According to HISS, Nb<sub>3</sub>WSe<sub>8</sub> (space group Cm, monoclinic) has a calculated bandgap energy of 0.00 eV.

According to HSE06, the (001) surface of ScAu<sub>3</sub> (space group Pmmn, orthorhombic) (10.0 Å thick) has a calculated bandgap energy of 0.00 eV.

At the PBEsol level, the (110) surface of W<sub>5</sub>As<sub>4</sub> (space group I4/m, tetragonal) (6.8 Å thick) shows a calculated bandgap energy of 0.00 eV.

According to r2SCAN, the (110) surface of RuNi2Cu (space group P4/mmm) (3.6 Å film) has a calculated bandgap energy of 0.00 eV.

At the HSE06 level, a (100)-oriented film of Ba<sub>2</sub>SrS<sub>3</sub> (around 11 Å thick, {110} surface in the parent cubic setting) shows a calculated bandgap energy of 2.68 eV.

At the HSE06 level, the (10-10) surface of PdNi5 (space group P-62m) (7.5 Å film) shows a calculated bandgap energy of 0.00 eV.

According to HSE12, the (11-20) surface of Pb<sub>2</sub>CdSnSe<sub>4</sub> (space group R3m, rhombohedral) (10.5 Å thick) has a calculated bandgap energy of 1.23 eV.

According to r2SCAN+SOC, CaLa<sub>4</sub>Au<sub>5</sub> (space group P4/mmm, tetragonal) has a calculated bandgap energy of 0.00 eV.

At the HSE06 level, a (11-20)-oriented film of TiZnGa (approximately 8 Å thick) shows a calculated bandgap energy of 0.00 eV.

At the r2SCAN level, the (101) surface of TiNiGe<sub>2</sub> (space group P4/nmm, tetragonal) (10.1 Å thick) shows a calculated bandgap energy of 0.00 eV.

According to TM, the (010) surface of PtSTe (space group P21/m) (13.6 Å film) has a calculated bandgap energy of 0.00 eV.

According to r2SCAN, the (101) surface of Y<sub>3</sub>Ag<sub>2</sub>In (space group P4/mmm, tetragonal) (3.4 Å thick) has a calculated bandgap energy of 0.00 eV.

According to PBEsol, Pt2Au2Cu3 (space group P-1) (remark: doubtful: it relaxed to a cell whose proportions differ from the given one's by over 8%) has a calculated bandgap energy of 0.00 eV.

At the HSE06 level, the (11-20) surface of HfZrB<sub>4</sub> (space group P6/mmm, hexagonal) (9.4 Å thick) shows a calculated bandgap energy of 0.00 eV.

At the r2SCAN+D3(BJ) level, a sheet of HfVS2Se2 (space group Pm) (1 layer) shows a calculated bandgap energy of 0.00 eV.

According to HSE06, the (110) surface of ZrTiPdIn (space group P4mm, tetragonal) (6.4 Å thick) has a calculated bandgap energy of 0.00 eV.

According to PBEsol, the (10-10) surface of TiNbMo4Ru2 (space group R-3m) (3.8 Å film) has a calculated bandgap energy of 0.00 eV.

At the BEEF-vdW level, the (110) surface of TiMnRhCo (space group F-43m, cubic) (6.3 Å thick) shows a calculated bandgap energy of 0.00 eV.

At the HSE12+SOC level, the (110) surface of Hf2Zn2Ga (space group Cmmm) (8.0 Å film) shows a calculated bandgap energy of 0.00 eV.

At the HSE06+D3(BJ) level, Ga2Te4Se (space group C2/m) shows a calculated bandgap energy of 0.62 eV.

At the HSE06 level, a (11-20)-oriented film of SrAu<sub>2</sub>Ga<sub>2</sub>Sn (≈9 Å thick, Au → Cu substitution at the outermost Au sites) shows a calculated bandgap energy of 0.00 eV.

At the HISS level, the (001) surface of TiV (space group P4/nmm) (19.3 Å film) shows a calculated bandgap energy of 0.00 eV.

At the HSE06 level, the (001) surface of BaIn<sub>3</sub>Bi<sub>2</sub> (space group C2/m, monoclinic) (7.9 Å thick) shows a calculated bandgap energy of 0.00 eV.

According to HISS, the (110) surface of MgRuCoSi (space group F-43m, cubic) (6.2 Å thick) has a calculated bandgap energy of 0.00 eV.